Q: What does ωB97M-V/SMD//B3LYP-D4 give for the second transition state in the aqueous cleavage of the Ge-N bond of GeF3-NHGe(OH)3 (a cluster model of the oxidised surface of a nitride of Ge) by HF with H3O⁺ (3 further explicit waters, etchant at 1 mol/L, its parts already together, associative path; at this point: 3 H transfers)?
A: The Ge-N Wiberg bond order (bond to the leaving group) is 0.72, the intrinsic atomic orbital charge on the central Ge is 1.85 e and the intrinsic atomic orbital charge on the leaving N is -1.04 e.